Calculated properties

| compound | system | theory | remark | result |
|---|---|---|---|---|
| clean Pt(111) | Cl atom (in Cl3Si; bonded to Si; one of 3 alike) of reacted Si2Cl6 (split into Cl3Si (on Pt), Cl2Si (on Pt) and Cl (on Pt)), coverage 0.94 × 10¹⁴ cm⁻² | r²SCAN+rVV10 | other products may be lower | bond length Cl-Si 2.05 Å; height above the adsorbate-free surface's top heavy atom 3.3 Å |
| Si(100)-p(2×2) (clean, buckled dimers) | Cl atom (bonded to Si of the surface; one of 2 alike) of reacted MoCl5 (split into Cl3Mo (on Si) and 2 × Cl (on Si)), coverage 0.85 × 10¹⁴ cm⁻² | r²SCAN+rVV10 | other products may be lower | bond length Cl-Si (to the surface) 2.07 Å; height above the adsorbate-free surface's top heavy atom 1.7 Å |